Relaxed structures from a DFT study of F on O's site next to La on Al's site in Al2O3 (R-3c)

They can include metastable forms and reference structures, such as a clean host or a free molecule. Learned potentials proposed many of the starting structures, and made any amorphous part.

A periodic cell (Al75FLaO113, charge +1), relaxed in HSE06:
190
Lattice="4.7529 10.9763 -4.3267 7.1293 -9.6043 -4.3267 -11.8822 -1.372 -4.3267" pbc="T T T"
O -0.722 -1.47 -11.901
O 1.646 0.125 -11.896
O -0.919 1.374 -11.891
Al -0.001 0.001 -11.059
Al 0.002 -2.735 -10.57
Al -2.378 1.368 -10.577
Al 2.376 1.37 -10.576
O 5.49 1.254 -9.76
O -1.655 2.847 -9.752
O -1.636 -5.341 -9.707
O -3.829 -4.108 -9.715
O 0.917 -4.113 -9.724
O -1.646 -2.846 -9.73
O 3.075 -2.846 -9.737
O -3.998 -1.278 -9.745
O 5.493 -1.25 -9.745
O 0.723 -1.248 -9.734
O -1.453 0.007 -9.734
O 3.299 -0.005 -9.749
O -4.027 1.255 -9.742
O 0.735 1.279 -9.712
O 3.102 2.86 -9.716
O -3.825 4.098 -9.738
O 0.926 4.117 -9.716
O -1.651 5.374 -9.742
Al -4.744 -5.496 -8.897
Al 0.01 -5.481 -8.877
Al -2.368 -1.374 -8.897
Al 2.372 -1.369 -8.903
Al 7.143 -1.375 -8.896
Al -4.761 2.732 -8.889
Al 4.758 2.709 -8.918
Al -0.028 2.757 -8.911
Al -2.367 6.861 -8.892
Al -4.747 -8.239 -8.381
Al -2.377 -4.107 -8.403
Al 2.368 -4.118 -8.41
Al -4.749 -0.011 -8.419
Al -0.006 -0.005 -8.423
Al 4.773 -0.036 -8.44
Al 9.522 0.007 -8.421
Al -2.409 4.116 -8.429
Al 2.377 4.121 -8.432
Al -4.748 8.243 -8.406
O -0.926 -9.59 -7.576
O -3.102 -8.34 -7.561
O -5.467 -6.755 -7.568
O -0.732 -6.748 -7.562
O -3.294 -5.494 -7.568
O 1.448 -5.49 -7.558
O -5.471 -4.237 -7.562
O -0.734 -4.23 -7.556
O 4.008 -4.234 -7.557
O -3.103 -2.634 -7.563
O 1.635 -2.641 -7.571
O 6.39 -2.62 -7.558
O -5.665 -1.383 -7.574
O -0.924 -1.368 -7.578
O 3.831 -1.394 -7.59
O 8.593 -1.374 -7.585
O -3.111 -0.121 -7.578
O 1.643 -0.131 -7.583
O 6.416 -0.124 -7.583
O -5.492 1.474 -7.58
O -0.742 1.474 -7.571
O 4.059 1.451 -7.639
O 8.79 1.48 -7.578
O -3.314 2.734 -7.579
O 6.222 2.729 -7.577
O -5.462 4.006 -7.552
O -0.766 3.989 -7.622
O 8.775 3.997 -7.574
O -3.115 5.609 -7.582
O -5.666 6.88 -7.556
O -0.929 6.871 -7.576
O -3.102 8.134 -7.571
O 1.489 2.77 -7.47
O 3.978 4.019 -7.455
O -7.841 5.629 -7.542
O 1.656 5.55 -7.456
Al 2.429 1.284 -6.783
Al -7.118 -6.876 -6.735
Al -2.374 -6.858 -6.734
Al 2.367 -6.868 -6.731
Al -4.749 -2.748 -6.731
Al -0.018 -2.744 -6.737
Al 4.747 -2.75 -6.724
Al 9.499 -2.725 -6.723
Al 7.169 1.334 -6.735
Al -7.133 1.367 -6.726
Al -2.427 1.356 -6.735
Al -4.751 5.5 -6.722
Al -0.108 5.489 -6.723
Al 4.814 5.585 -6.729
Al -2.372 9.62 -6.746
Al 2.378 -9.605 -6.26
Al 2.366 -1.455 -6.262
Al -2.383 -1.371 -6.257
Al -0.116 2.675 -6.284
Al 4.87 2.673 -6.287
Al 2.376 6.998 -6.287
Al -4.753 -5.486 -6.246
Al 0.001 -5.484 -6.24
Al 4.718 -5.479 -6.243
Al -7.127 -1.384 -6.245
Al 7.136 -1.383 -6.247
Al -4.766 2.745 -6.241
Al -9.46 2.836 -6.231
Al -2.421 6.9 -6.248
Al 7.194 6.876 -6.243
O 3.094 -8.123 -5.407
O 0.899 -6.865 -5.384
O 5.65 -6.85 -5.383
O -1.652 -5.603 -5.386
O 3.087 -5.612 -5.402
O 7.871 -5.625 -5.429
O -8.749 -3.984 -5.409
O -4.011 -4.02 -5.385
O 0.731 -4 -5.412
O 5.487 -4.018 -5.401
O 3.308 -2.787 -5.412
O -6.196 -2.748 -5.407
O -1.457 -2.729 -5.425
O -8.778 -1.477 -5.404
O -4.026 -1.487 -5.41
O 0.717 -1.48 -5.416
O 5.496 -1.512 -5.407
O 3.116 -0.065 -5.401
O -6.417 0.111 -5.41
O -1.657 0.114 -5.414
O 5.736 1.313 -5.423
O -8.613 1.384 -5.432
O -3.864 1.355 -5.417
O 0.954 1.385 -5.384
O 3.332 2.223 -5.438
O -6.401 2.63 -5.384
O -1.727 2.602 -5.419
O -4.041 4.229 -5.402
O 0.279 4.199 -5.408
O 5.441 4.226 -5.388
O -1.564 5.57 -5.38
O 3.52 5.904 -5.426
O 0.745 6.713 -5.39
O 5.62 6.801 -5.379
O 3.122 8.429 -5.424
O 0.925 9.606 -5.419
La 2.397 4.129 -5.159
Al 4.741 -8.229 -4.559
Al -2.349 -4.093 -4.585
Al 2.373 -4.125 -4.562
Al -9.506 0.007 -4.571
Al -4.77 -0.007 -4.574
Al -0.02 0.003 -4.567
Al 4.795 -0.049 -4.571
Al -2.4 4.124 -4.573
Al 4.776 8.242 -4.569
Al 2.452 1.15 -4.155
Al 2.378 -6.864 -4.091
Al 4.763 -2.765 -4.08
Al -4.755 -2.74 -4.094
Al 0.02 -2.718 -4.106
Al -7.13 1.381 -4.087
Al -2.401 1.378 -4.095
Al -0.071 5.501 -4.03
Al 4.805 5.541 -4.032
O -0.911 -4.074 -3.303
O 1.666 -2.853 -3.256
O -3.102 -2.836 -3.251
O -5.479 -1.259 -3.258
O -0.726 -1.24 -3.255
O -3.305 0.01 -3.253
O -0.732 1.275 -3.251
O 1.666 -5.378 -3.247
O 3.845 -4.13 -3.24
O 4.042 -1.282 -3.233
O 1.454 -0.028 -3.237
O 4.026 1.222 -3.232
O -5.489 1.259 -3.241
F 1.602 2.684 -3.198
O -3.122 2.852 -3.241
O -0.954 4.102 -3.21
O 3.865 4.146 -3.173
O 1.578 5.378 -3.162
Al 2.39 -1.391 -2.389
Al -2.371 -1.32 -2.408
Al -0.105 2.728 -2.32
Al 0.005 -0.008 -1.917
O 0.933 -1.363 -1.079
O -1.649 -0.075 -1.092
O 0.713 1.484 -1.079

A periodic cell (Al75FLaO113, charge -1), relaxed in HSE06:
190
Lattice="4.7529 10.9763 -4.3267 7.1293 -9.6043 -4.3267 -11.8822 -1.372 -4.3267" pbc="T T T"
O -0.734 -1.474 -11.907
O 1.62 0.093 -11.912
O -0.92 1.365 -11.896
Al -0.012 0.011 -11.061
Al -0.022 -2.695 -10.612
Al -2.385 1.371 -10.573
Al 2.362 1.365 -10.579
O 0.899 -4.033 -9.827
O 0.712 -1.224 -9.758
O -1.622 -5.358 -9.713
O -3.821 -4.113 -9.727
O -1.654 -2.833 -9.738
O 3.092 -2.845 -9.731
O -4.028 -1.253 -9.724
O 5.467 -1.278 -9.719
O -1.467 0.009 -9.725
O 3.286 -0.001 -9.743
O 5.452 1.239 -9.711
O -4.033 1.257 -9.721
O 0.717 1.271 -9.743
O 3.079 2.849 -9.722
O -1.659 2.853 -9.721
O -3.84 4.115 -9.729
O 0.896 4.11 -9.736
O -1.659 5.369 -9.722
Al -4.737 -5.489 -8.881
Al 0.044 -5.397 -8.858
Al -2.383 -1.36 -8.888
Al 7.122 -1.374 -8.883
Al 2.355 -1.33 -8.906
Al -4.755 2.746 -8.904
Al -0.013 2.744 -8.897
Al 4.741 2.769 -8.891
Al -2.396 6.849 -8.895
Al -4.76 -8.238 -8.411
Al -2.403 -4.099 -8.406
Al 2.309 -4.006 -8.403
Al -4.76 -0.001 -8.416
Al -0.005 0.01 -8.419
Al 4.748 0.007 -8.409
Al 9.502 -0.003 -8.409
Al -2.381 4.116 -8.415
Al 2.358 4.125 -8.403
Al -4.759 8.226 -8.431
O -0.99 -9.665 -7.582
O -3.126 -8.363 -7.567
O -5.488 -6.752 -7.566
O -3.311 -5.487 -7.563
O -5.482 -4.228 -7.566
O 4.168 -4.216 -7.635
O -3.134 -2.609 -7.576
O 6.432 -2.612 -7.568
O 1.571 -2.489 -7.628
O -5.681 -1.38 -7.585
O 3.827 -1.365 -7.574
O 8.593 -1.37 -7.559
O -0.951 -1.339 -7.564
O 1.648 -0.057 -7.585
O 6.403 -0.104 -7.569
O -5.479 1.482 -7.564
O -0.723 1.485 -7.583
O 4.022 1.491 -7.568
O -3.306 2.745 -7.555
O 1.451 2.753 -7.569
O 6.195 2.755 -7.57
O -5.482 4.002 -7.553
O -0.727 4.003 -7.577
O -7.862 5.613 -7.592
O 1.632 5.603 -7.56
O -0.939 6.826 -7.575
O -5.679 6.876 -7.606
O -3.118 8.1 -7.571
O -0.775 -6.804 -7.542
O -0.825 -4.152 -7.511
O -3.125 -0.084 -7.544
O 8.789 1.456 -7.54
O 3.997 4.009 -7.549
O 8.786 3.961 -7.526
O -3.126 5.58 -7.547
La 2.27 -6.722 -7.314
Al -7.148 -6.869 -6.741
Al -2.416 -6.882 -6.722
F 2.135 -4.491 -6.666
Al -4.771 -2.746 -6.731
Al -0.044 -2.695 -6.693
Al 4.775 -2.741 -6.742
Al 9.526 -2.731 -6.718
Al -7.123 1.339 -6.734
Al -2.355 1.393 -6.733
Al 2.383 1.389 -6.732
Al 7.127 1.384 -6.738
Al -4.787 5.513 -6.732
Al -0.002 5.48 -6.725
Al 4.764 5.487 -6.74
Al -2.382 9.583 -6.733
Al -7.15 -1.405 -6.275
Al 2.375 -1.353 -6.266
Al -4.758 2.74 -6.267
Al 4.757 2.75 -6.256
Al 0.025 2.751 -6.263
Al 7.132 6.857 -6.299
Al 2.357 -9.641 -6.205
Al -4.774 -5.49 -6.246
Al 4.854 -5.484 -6.207
Al -0.136 -5.424 -6.216
Al -2.411 -1.354 -6.247
Al 7.14 -1.364 -6.245
Al -9.48 2.762 -6.233
Al -2.38 6.849 -6.245
Al 2.38 6.853 -6.235
O -6.438 0.061 -5.459
O -1.613 2.632 -5.46
O 5.738 -6.881 -5.388
O 0.831 -6.776 -5.352
O -1.727 -5.592 -5.386
O 7.894 -5.6 -5.384
O -8.787 -4.012 -5.411
O -4.042 -4.009 -5.401
O 5.52 -3.979 -5.397
O -6.226 -2.767 -5.421
O -1.517 -2.689 -5.377
O 3.311 -2.717 -5.408
O -8.792 -1.503 -5.42
O -4.051 -1.494 -5.412
O 0.724 -1.464 -5.414
O 5.491 -1.477 -5.416
O -1.647 0.121 -5.407
O 3.108 0.117 -5.42
O -8.605 1.346 -5.413
O 0.934 1.379 -5.411
O 5.672 1.376 -5.41
O 3.114 2.634 -5.405
O 0.756 4.232 -5.413
O 5.481 4.228 -5.402
O -1.417 5.492 -5.429
O 3.304 5.482 -5.393
O 5.486 6.742 -5.417
O 0.74 6.754 -5.395
O 3.101 8.346 -5.407
O 0.921 9.58 -5.397
O 3.093 -8.222 -5.331
O 0.552 -3.96 -5.289
O -3.868 1.399 -5.311
O -6.377 2.587 -5.346
O -4.035 4.183 -5.313
O 3.331 -5.657 -5.214
Al 2.365 -4.16 -4.682
Al 4.743 -8.241 -4.559
Al -4.814 -0.08 -4.556
Al -9.542 -0.04 -4.569
Al 0.029 -0.002 -4.569
Al 4.754 -0.004 -4.582
Al -2.271 4.137 -4.559
Al 2.394 4.109 -4.557
Al 4.755 8.228 -4.587
Al -2.399 -4.091 -4.546
Al 2.404 -6.875 -4.155
Al -4.767 -2.799 -4.083
Al 4.745 -2.754 -4.086
Al -7.252 1.304 -4.112
Al -2.299 1.326 -4.101
Al 2.385 1.368 -4.094
Al 0.061 5.517 -4.075
Al 4.753 5.493 -4.087
Al -0.022 -2.742 -4.042
O 1.654 -5.377 -3.26
O 4.023 -1.263 -3.254
O 1.473 -0.013 -3.259
O -5.709 0.901 -3.261
O -0.666 1.235 -3.257
O 4.021 1.251 -3.264
O -2.697 2.864 -3.266
O -0.954 -4.114 -3.206
O 3.844 -4.092 -3.213
O -3.119 -2.862 -3.235
O 1.643 -2.851 -3.249
O -5.48 -1.395 -3.219
O -0.74 -1.255 -3.238
O -3.318 0.007 -3.237
O 1.683 2.855 -3.243
O 3.86 4.113 -3.22
O -0.769 4.171 -3.218
O 1.699 5.388 -3.234
Al -2.394 -1.373 -2.396
Al 2.371 -1.389 -2.417
Al 0.042 2.741 -2.406
Al -0.003 -0.007 -1.929
O 0.911 -1.376 -1.099
O -1.651 -0.116 -1.083
O 0.738 1.467 -1.094

A periodic cell (Al75FLaO113, charge +1), relaxed in DD-r2SCAN (32.2% exact exchange):
190
Lattice="4.7188 10.8976 -4.2966 7.0782 -9.5354 -4.2966 -11.797 -1.3622 -4.2966" pbc="T T T"
O -0.718 -1.456 -11.816
O 1.634 0.125 -11.811
O -0.912 1.366 -11.806
Al -0.001 0.003 -10.979
Al 0.001 -2.713 -10.496
Al -2.361 1.36 -10.503
Al 2.358 1.362 -10.502
O 0.909 -4.082 -9.655
O -1.635 -2.823 -9.66
O 3.052 -2.823 -9.668
O -3.969 -1.268 -9.676
O 0.718 -1.237 -9.665
O 5.453 -1.24 -9.675
O -1.444 0.009 -9.664
O 3.274 -0.003 -9.679
O -3.998 1.248 -9.673
O 5.45 1.248 -9.69
O -1.643 2.828 -9.683
O -3.799 4.07 -9.669
O -1.639 5.338 -9.673
O -1.625 -5.302 -9.638
O -3.803 -4.077 -9.646
O 0.73 1.272 -9.643
O 3.079 2.84 -9.647
O 0.918 4.089 -9.647
Al 4.723 2.692 -8.853
Al -4.71 -5.455 -8.833
Al 0.008 -5.44 -8.813
Al -2.352 -1.363 -8.832
Al 2.354 -1.358 -8.839
Al 7.091 -1.364 -8.832
Al -4.728 2.715 -8.826
Al -0.028 2.739 -8.846
Al -2.351 6.813 -8.828
Al 2.35 -4.087 -8.351
Al -4.715 -0.01 -8.36
Al -0.007 -0.004 -8.364
Al 4.739 -0.034 -8.381
Al 9.453 0.009 -8.361
Al -2.393 4.088 -8.37
Al 2.36 4.092 -8.376
Al -4.714 -8.178 -8.323
Al -2.36 -4.076 -8.344
Al -4.715 8.186 -8.347
O 4.029 1.441 -7.585
O -0.762 3.963 -7.567
O -0.919 -9.519 -7.521
O -3.081 -8.278 -7.508
O -5.429 -6.705 -7.514
O -0.728 -6.699 -7.508
O -3.27 -5.453 -7.514
O 1.437 -5.449 -7.504
O -5.432 -4.205 -7.508
O -0.73 -4.198 -7.502
O 3.977 -4.201 -7.502
O -3.081 -2.614 -7.508
O 1.622 -2.621 -7.516
O 6.342 -2.599 -7.504
O -5.624 -1.372 -7.52
O -0.918 -1.356 -7.523
O 3.803 -1.382 -7.536
O 8.532 -1.362 -7.531
O -3.09 -0.118 -7.524
O 1.63 -0.127 -7.528
O 6.369 -0.12 -7.529
O -5.453 1.464 -7.526
O -0.738 1.464 -7.517
O 8.727 1.471 -7.524
O -3.29 2.716 -7.526
O 6.178 2.711 -7.522
O -5.423 3.979 -7.499
O 8.711 3.97 -7.52
O -7.786 5.591 -7.487
O -3.094 5.57 -7.528
O -5.625 6.833 -7.501
O -0.922 6.824 -7.521
O -3.081 8.079 -7.516
O 1.478 2.752 -7.416
O 3.949 3.992 -7.403
O 1.644 5.511 -7.404
Al -7.068 -6.825 -6.686
Al -2.358 -6.807 -6.686
Al 2.349 -6.817 -6.681
Al -4.715 -2.727 -6.681
Al -0.018 -2.723 -6.688
Al 4.712 -2.728 -6.675
Al 9.431 -2.705 -6.674
Al -2.411 1.347 -6.686
Al 2.412 1.275 -6.732
Al 7.117 1.326 -6.686
Al -7.082 1.359 -6.677
Al -4.718 5.463 -6.673
Al -0.11 5.452 -6.674
Al 4.78 5.548 -6.68
Al -2.356 9.553 -6.696
Al 2.36 -9.534 -6.215
Al -4.72 -5.445 -6.202
Al 0.001 -5.443 -6.196
Al 4.684 -5.439 -6.199
Al -7.076 -1.372 -6.2
Al -2.366 -1.359 -6.212
Al 2.348 -1.443 -6.217
Al 7.084 -1.371 -6.203
Al -4.733 2.727 -6.197
Al -0.119 2.658 -6.239
Al 4.836 2.654 -6.242
Al -9.393 2.816 -6.188
Al 7.143 6.829 -6.199
Al -2.406 6.853 -6.204
Al 2.36 6.952 -6.242
O 3.072 -8.064 -5.367
O 3.065 -5.569 -5.363
O 7.814 -5.583 -5.389
O -8.686 -3.954 -5.37
O 0.726 -3.97 -5.373
O 5.448 -3.989 -5.362
O 3.282 -2.766 -5.373
O -6.152 -2.726 -5.367
O -1.448 -2.708 -5.385
O -8.715 -1.465 -5.365
O -3.997 -1.474 -5.37
O 0.711 -1.466 -5.376
O 5.456 -1.499 -5.367
O 3.091 -0.065 -5.361
O -6.371 0.111 -5.37
O -1.644 0.114 -5.375
O -3.838 1.346 -5.378
O 5.695 1.303 -5.384
O -8.553 1.375 -5.393
O 3.312 2.204 -5.397
O -1.718 2.585 -5.38
O -4.013 4.2 -5.363
O 0.268 4.17 -5.368
O 3.496 5.868 -5.386
O 0.74 6.666 -5.35
O 3.1 8.372 -5.384
O 0.917 9.538 -5.38
O 0.891 -6.813 -5.345
O 5.609 -6.8 -5.345
O -1.64 -5.56 -5.348
O -3.983 -3.99 -5.346
O 0.947 1.381 -5.343
O -6.355 2.613 -5.345
O 5.401 4.197 -5.349
O -1.557 5.533 -5.341
O 5.581 6.756 -5.339
La 2.377 4.1 -5.128
Al -2.334 -4.062 -4.55
Al 4.707 -8.168 -4.525
Al 2.356 -4.094 -4.528
Al -9.439 0.009 -4.536
Al -4.736 -0.005 -4.539
Al -0.02 0.005 -4.533
Al 4.76 -0.047 -4.537
Al -2.385 4.096 -4.538
Al 4.741 8.185 -4.534
Al 2.361 -6.813 -4.062
Al -4.721 -2.719 -4.065
Al 0.02 -2.696 -4.076
Al 4.729 -2.744 -4.052
Al 2.434 1.147 -4.122
Al -7.079 1.372 -4.058
Al -2.385 1.37 -4.066
Al -0.073 5.463 -4.002
Al 4.77 5.504 -4.003
O -0.904 -4.043 -3.278
O 1.654 -5.338 -3.223
O 3.818 -4.099 -3.216
O -3.081 -2.814 -3.226
O 1.653 -2.83 -3.232
O 4.012 -1.272 -3.208
O -5.441 -1.249 -3.233
O -0.722 -1.23 -3.231
O -3.281 0.012 -3.228
O 1.444 -0.025 -3.213
O 3.996 1.215 -3.207
O -5.45 1.252 -3.217
O -0.727 1.269 -3.228
F 1.592 2.665 -3.171
O -3.101 2.832 -3.217
O -0.948 4.074 -3.186
O 3.838 4.119 -3.148
O 1.563 5.341 -3.136
Al 2.373 -1.379 -2.369
Al -2.354 -1.308 -2.389
Al -0.103 2.711 -2.303
Al 0.005 -0.006 -1.902
O 0.925 -1.351 -1.07
O -1.637 -0.072 -1.083
O 0.708 1.475 -1.071

A periodic cell (Al75FLaO113, charge -1), relaxed in DD-r2SCAN (32.2% exact exchange):
190
Lattice="4.7188 10.8976 -4.2966 7.0782 -9.5354 -4.2966 -11.797 -1.3622 -4.2966" pbc="T T T"
O -0.727 -1.462 -11.824
O 1.611 0.094 -11.83
O -0.909 1.357 -11.813
Al -0.01 0.012 -10.984
Al -0.02 -2.674 -10.54
Al -2.366 1.363 -10.501
Al 2.347 1.357 -10.507
O 0.892 -4.003 -9.758
O -3.793 -4.081 -9.661
O -1.64 -2.811 -9.671
O 3.071 -2.824 -9.662
O 5.43 -1.268 -9.651
O -3.997 -1.243 -9.657
O 0.709 -1.215 -9.691
O -1.454 0.011 -9.658
O 3.263 0.001 -9.675
O -4.001 1.251 -9.654
O 0.715 1.264 -9.675
O -1.644 2.833 -9.654
O 3.061 2.83 -9.657
O -3.811 4.087 -9.663
O 0.892 4.082 -9.67
O -1.645 5.333 -9.656
O -1.61 -5.318 -9.647
O 5.414 1.231 -9.643
Al -4.701 -5.448 -8.82
Al 0.04 -5.352 -8.799
Al 7.073 -1.362 -8.821
Al -2.364 -1.348 -8.826
Al 2.34 -1.32 -8.844
Al -4.719 2.729 -8.843
Al -0.01 2.726 -8.835
Al 4.71 2.751 -8.829
Al -2.377 6.801 -8.832
Al -4.722 -8.177 -8.353
Al -4.724 0.001 -8.359
Al -0.003 0.012 -8.362
Al 4.716 0.009 -8.352
Al 9.436 -0.001 -8.352
Al -2.362 4.088 -8.358
Al -4.723 8.168 -8.373
Al -2.386 -4.067 -8.35
Al 2.29 -3.976 -8.337
Al 2.343 4.097 -8.346
O 4.14 -4.185 -7.584
O 1.559 -2.47 -7.575
O -5.635 6.828 -7.552
O -0.98 -9.594 -7.53
O -3.099 -8.299 -7.516
O -5.446 -6.702 -7.515
O -0.76 -6.748 -7.49
O -3.284 -5.446 -7.512
O -5.441 -4.196 -7.515
O -0.817 -4.123 -7.462
O -3.109 -2.59 -7.524
O 6.388 -2.592 -7.517
O -5.637 -1.368 -7.533
O 3.802 -1.353 -7.522
O 8.534 -1.358 -7.508
O -0.942 -1.327 -7.512
O -3.101 -0.081 -7.492
O 1.638 -0.055 -7.533
O 6.358 -0.101 -7.517
O 8.729 1.447 -7.487
O -5.438 1.474 -7.511
O -0.716 1.475 -7.531
O 3.994 1.481 -7.516
O -3.279 2.726 -7.504
O 1.444 2.735 -7.518
O 6.153 2.737 -7.518
O 8.725 3.934 -7.473
O -5.441 3.976 -7.502
O -0.719 3.977 -7.525
O 3.969 3.983 -7.498
O -3.101 5.541 -7.494
O -7.803 5.574 -7.539
O 1.622 5.564 -7.509
O -0.93 6.778 -7.523
O -3.094 8.044 -7.518
La 2.252 -6.669 -7.276
Al -7.095 -6.818 -6.695
Al -2.395 -6.83 -6.675
Al -4.735 -2.725 -6.684
Al 4.743 -2.72 -6.694
Al 9.459 -2.71 -6.672
Al -7.07 1.332 -6.687
Al -2.336 1.385 -6.686
Al 2.369 1.38 -6.685
Al 7.078 1.376 -6.691
Al 0 5.442 -6.678
Al -4.749 5.474 -6.681
Al 4.733 5.45 -6.694
Al -2.363 9.515 -6.686
F 2.135 -4.443 -6.604
Al -0.043 -2.674 -6.646
Al 7.084 6.81 -6.26
Al 2.341 -9.57 -6.163
Al -4.737 -5.45 -6.204
Al -0.136 -5.382 -6.172
Al 4.824 -5.445 -6.165
Al -7.097 -1.393 -6.233
Al 7.091 -1.352 -6.203
Al -2.393 -1.342 -6.205
Al 2.359 -1.341 -6.223
Al -9.41 2.743 -6.192
Al -4.722 2.723 -6.228
Al 0.028 2.733 -6.221
Al 4.725 2.732 -6.214
Al -2.362 6.801 -6.202
Al 2.366 6.805 -6.194
O 5.701 -6.831 -5.351
O -8.721 -3.982 -5.374
O -4.011 -3.979 -5.365
O 5.483 -3.949 -5.362
O -6.18 -2.746 -5.384
O 3.29 -2.693 -5.369
O -8.726 -1.489 -5.383
O -4.02 -1.482 -5.375
O 0.72 -1.451 -5.376
O 5.455 -1.463 -5.378
O -6.389 0.062 -5.422
O -1.633 0.122 -5.369
O 3.088 0.118 -5.383
O -8.54 1.339 -5.375
O 0.929 1.371 -5.374
O 5.633 1.369 -5.373
O -1.598 2.615 -5.423
O 3.094 2.618 -5.368
O 0.754 4.202 -5.377
O 5.445 4.199 -5.365
O 3.282 5.445 -5.357
O -1.405 5.455 -5.392
O 0.737 6.708 -5.359
O 5.449 6.697 -5.38
O 3.082 8.287 -5.37
O 0.916 9.513 -5.36
O 3.073 -8.164 -5.293
O 0.824 -6.721 -5.315
O 7.841 -5.557 -5.347
O -1.714 -5.549 -5.35
O 0.546 -3.931 -5.255
O -1.506 -2.668 -5.341
O -3.84 1.392 -5.274
O -6.328 2.575 -5.308
O -4.004 4.155 -5.278
O 3.315 -5.617 -5.176
Al 2.35 -4.13 -4.659
Al 4.724 8.17 -4.555
Al 4.712 -8.179 -4.528
Al -2.38 -4.06 -4.513
Al -4.778 -0.079 -4.523
Al -9.47 -0.038 -4.537
Al 0.031 0 -4.536
Al 4.723 -0.002 -4.549
Al -2.251 4.109 -4.528
Al 2.379 4.081 -4.526
Al 2.39 -6.824 -4.127
Al -4.731 -2.778 -4.056
Al 4.713 -2.732 -4.059
Al -7.197 1.295 -4.085
Al -2.278 1.318 -4.072
Al 2.37 1.36 -4.067
Al 4.722 5.455 -4.061
Al -0.02 -2.72 -4.016
Al 0.064 5.481 -4.049
O 1.644 -5.337 -3.239
O -0.945 -4.082 -3.186
O 3.82 -4.061 -3.191
O -3.095 -2.839 -3.213
O 1.633 -2.828 -3.228
O -5.439 -1.387 -3.197
O 3.997 -1.252 -3.232
O -0.733 -1.245 -3.216
O -3.292 0.009 -3.215
O 1.466 -0.012 -3.237
O -5.669 0.891 -3.237
O -0.657 1.228 -3.235
O 3.995 1.245 -3.242
O -2.669 2.845 -3.243
O 1.674 2.835 -3.221
O -0.757 4.144 -3.196
O 3.836 4.085 -3.198
O 1.689 5.352 -3.213
Al -2.374 -1.362 -2.379
Al 2.357 -1.378 -2.401
Al 0.045 2.722 -2.389
Al 0 -0.006 -1.916
O 0.907 -1.365 -1.091
O -1.636 -0.112 -1.076
O 0.737 1.457 -1.087
